Simulation summary

Task: estimate the DD-r²SCANH with spin-orbit coupling result for K2NiF4-type Sr2HfO4.
Answer: excess of the least direct gap over the band gap by DD-r2SCANH 0.12 eV